Computed values

* hcp Ru [P63/mmc]: DFT-r2SCAN shear modulus G 210 GPa, E-modulus 522 GPa [experiment: shear modulus 172 GPa, Young's modulus 414 GPa (annealed)]
* Pt3In7 [Im-3m]: DFT-PBEsol shear modulus G 49 GPa, E-modulus 127 GPa
* fcc copper: r2SCAN+rVV10 shear modulus G 60 GPa, E-modulus 162 GPa [experiment: shear modulus 48.3 GPa (fcc), Young's modulus 129.8 GPa (isotropic)]
* Ac1 Bi2 Hg1 [P4/nmm]: r2SCAN+rVV10 shear modulus G 18 GPa, E-modulus 47 GPa